{"compound": "trigonal Fe3Al2Sn", "space_group": "P-3m1, no. 164", "method": "PBEsol+SOC", "computed E_gap [eV]": 0.0}
{"compound": "trigonal Zr6C", "space_group": "P-31m, no. 162", "method": "HSEsol", "computed E_gap [eV]": 0.0}
{"compound": "cubic As4GeS8", "space_group": "F-43m, no. 216", "system": "at p = 1.5 GPa", "method": "HSE", "computed E_gap [eV]": 1.5}
{"compound": "monoclinic In3Al2Sb3As2", "space_group": "Cm, no. 8", "system": "(001)-plane biaxial strain: -2%", "method": "optB88-vdW", "remark": "doubtful: the gap is so narrow that the bands may be crossed or inverted", "computed E_gap [eV]": 0.1}
{"compound": "orthorhombic Pd6AgAl2", "space_group": "Fmmm, no. 69", "method": "DFT-LDA", "computed E_gap [eV]": 0.0}
{"compound": "orthorhombic AgHgSI", "space_group": "Pmma, no. 51", "system": "(001)-plane biaxial strain: +0.8%", "method": "DSH", "computed E_gap [eV]": 2.7}
{"compound": "paraelectric lithium metaniobate", "space_group": "R-3c, no. 167", "experiment": "LiNbO3 (R3c): optical gap = 3.85 eV (single crystal, congruent composition, absorption edge at 322 nm)", "method": "r2SCANh", "computed E_gap [eV]": 3.8}
{"compound": "tetragonal Mo3Al2", "space_group": "P4/mbm, no. 127", "system": "at p = 10 GPa", "method": "DFT-LDA", "computed E_gap [eV]": 0.0}
{"compound": "orthorhombic Lu2ZnSi2", "space_group": "Immm, no. 71", "method": "HSE12s+SOC", "computed E_gap [eV]": 0.0}
{"compound": "cubic lanthanum titanium trioxide", "space_group": "Pm-3m, no. 221", "experiment": "LaTiO3 (perovskite): band gap = 0.2 eV (Mott insulator)", "method": "revTPSS", "computed E_gap [eV]": 0.0}
{"compound": "YSF", "space_group": "P4/nmm", "system": "on the lattice of NdSF", "method": "r²SCAN", "computed E_gap [eV]": 2.0}
{"compound": "monoclinic AgGaOS", "space_group": "P2_1/c, no. 14", "method": "evGW0@r2SCAN", "computed E_gap [eV]": 2.1}